rev-vdW-DF2//r2SCAN+rVV10 predicts that the etch step (*Ge)Si(OH)3 + HF(g) + H2O(g) → *GeH + H2O(g) + SiF(OH)3(g) (HF breaking the last Si-Ge back bond, with H2O as the proton's relay) on H/Ge(111) at a coverage of one H on every top-layer Ge atom (1.25 nm² cell) (remark: r2SCAN+rVV10 missed its lab check on barriers) has an energy barrier from the adsorbed reactants to the transition state of 1.01 eV, a transition state energy E$_{TS}$ referenced to the free reactants of -0.04 eV and a transition-state energy relative to the adsorbed products of 1.55 eV.

r2SCAN+rVV10 gives the reaction Si-O + HBr → Si-Br + H-O of one molecule with one Si-O bond in amorphous SiO2 of ordinary density, built by bond switching (at the bond with the lowest transition state found) (remark: barely checked against measurements; the glass is a bond-switching model; probably about 0.2 eV too low, to judge by coupled cluster on molecules; the attacked bond doesn't fully break) a barrier height from the molecule's lowest-energy configuration adjacent to the bond of 0.44 eV.

HSE06-D3(BJ)//r2SCAN+rVV10 with a ωB97M-V cluster correction gives the reaction N-H* + CoCp(CO)2 → N-Co(CO)2* + CpH (first ligand exchange) on β-Si$_3$N$_4$(0001) terminated with 6.0 NH$_2$ and 6.0 NH groups per nm² (1.50 nm² cell) (remark: r2SCAN+rVV10 missed its lab check on barriers) an activation barrier from the adsorbed state of 2.59 eV and a relative energy of the transition state (zero = separated reactants) of 2.04 eV.

rev-vdW-DF2//r2SCAN+rVV10 predicts that the reaction Si-H* + ZrI4 → Si-ZrI3* + HI (ligand exchange on a hydrogen-ended surface) on Si(100)-(2×1) with a monolayer of hydrogen (one H on every dimerized Si) (1.18 nm² cell) (remark: not checked against measurements) has an E$_a$ (from the adsorbed state) of 1.52 eV, a transition state energy E$_{TS}$ referenced to the non-interacting reactants of 1.00 eV, a transition-state energy relative to the adsorbed products of 0.02 eV and a largest energy rise from any state to any later state along the reaction coordinate, including product desorption of 1.65 eV.

r2SCAN+rVV10 gives the etch step (*Si)SiCl3 + Cl(g) → *Si• + SiCl4(g) (Cl• breaking the last Si-Si back bond; once the site has reacted with 2 Cl2) on Cl-terminated Si$_{0.5}$Ge$_{0.5}$(100)-(2×1) surface with one Cl per dimer atom (at a site where one Si atom starts bonded to Cl at 2.05, Cl at 2.06, Cl at 2.06, Si at 2.46 Å, 1.22 nm² cell) (remark: this method missed its lab check on barriers; includes the strain of a crowded layer; one random arrangement of the alloy; semilocal DFT tends to lower or remove radicals' barriers) an intrinsic activation energy (relative to the adsorbed reactant) of 0.40 eV and an E$_{TS}$ − E$_{products}$(ads) of 4.31 eV.